| crystal | space group | method | result |
|---|---|---|---|
| Tm2Ni2In | Cmmm, No. 65 | r2SCAN | interband contribution to ε2 at 3 eV 11; interband contribution to ε2 at 5 eV 6.9 |
| ZrNi2Si2 | P4/nmm | r2SCAN | principal component of the electric field gradient at the zirconium site 3.32 ×10²¹ V/m²; ηQ(Zr) 0.00; absolute value of eQV_zz/h at the zirconium nucleus 14.1 MHz; highest nuclear quadrupole resonance frequency of zirconium 4.24 MHz |
| BaMn(PO4)2 | P-3 | r²SCAN+U | average Ba Bader charge 1.71 e; average Mn Bader charge 2.15 e; average P Bader charge 3.87 e; average O Bader charge -1.45 e |
| BaPtAl9 | P6_3/mmc, No. 194 | r2SCAN | modulus of rigidity 42.7 GPa; modulus of elasticity 108 GPa; ν 0.27; theoretical density 4.53 g/cm3; bulk modulus 75.2 GPa; Ranganathan–Ostoja-Starzewski anisotropy index 0.47 |
| La3Ni2Rh2Ge4 | Immm, No. 71 | r2SCAN | average La Bader charge 1.54 e; average Ni Bader charge -0.62 e; average Rh Bader charge -0.64 e; average Ge Bader charge -0.53 e |
| AgI4 | P1 | r²SCAN+rVV10 | avg. Bader vol. (Ag) 23.5 Å3; avg. Bader vol. (I) 42.4 Å3 |
| CuInTeS | Cc, No. 9 | r²SCAN+rVV10 | modulus of rigidity 24.2 GPa; modulus of elasticity 64.4 GPa; ν 0.33; theoretical density 5.61 g/cm3; bulk modulus 62.8 GPa; Ranganathan–Ostoja-Starzewski anisotropy index 0.95 |
| CeRuIn5 | P4/mmm, No. 123 | r2SCAN | Fermi-level density of states 0.48 per eV per atom |
| Ca3GaAlSi2 | Imm2, No. 44 | r2SCAN | Ca-3d N(EF) per eV per Ca atom 0.27; Ga-4s N(EF) per eV per Ga atom 0.035; Ga-4p N(EF) per eV per Ga atom 0.21; Al-3p N(EF) per eV per Al atom 0.20; Si-3p N(EF) per eV per Si atom 0.14 |
| C4H14Br4N2Sn | P2_1/c, No. 14 | r²SCAN+rVV10 | bulk-to-shear modulus ratio 2.30; longitudinal acoustic velocity 2.59 km/s; S-wave velocity VS 1.36 km/s; Debye velocity 1.52 km/s; Debye temperature TD 195 K; κL,min 0.55 W/m-K |
| CsK2Np3S8 | Pc, No. 7 | r²SCAN+rVV10 | electron effective mass along b 3.6 m0; effective electron mass at 2° to the c direction 4.4 m0 |
| C8H2Cu2N12O | C2/c, No. 15 | r²SCAN+rVV10 | band-gap shift per unit pressure -170 meV/GPa; calculated volume deformation potential of the band gap aV 4.19 eV; calculated logarithmic volume derivative of the minimum direct bandgap 4.19 eV; logarithmic volume derivative of the magnetic moment 0.15; bulk modulus 24.7 GPa |
| Y2Au15In2 | R-3m, No. 166 | r2SCAN | free-carrier plasma energy without interband screening 4.41 eV; lowest principal unscreened plasma frequency 4.21 eV; plasmonic figure of merit −ε′/ε″ at 633 nm 0.94; solar absorptance of an opaque sample 30 %; fraction of daylight transmitted by a 10-nm-thick film 35 %; width of the hyperbolic region 0.00 eV |
| ScZr2TiN4 | P2/m, No. 10 | r2SCAN | absolute value of eQV_zz/h at the titanium nucleus 2.88 MHz; highest nuclear quadrupole resonance frequency of titanium 0.600 MHz |
| ordered Mg0.5Hg0.5S | Cm, No. 8 | r2SCAN | ΔHf -0.92 eV atom⁻¹ |
| Rh2GeAs | P2_1/m, No. 11 | r2SCAN | electron occupation of the 4s subshell per arsenic atom 1.6; band center ε_4s − EF of occupied As states -12.10 eV; electron occupation of the 4p subshell per arsenic atom 3.3; band center ε_4p − EF of occupied As states -4.72 eV |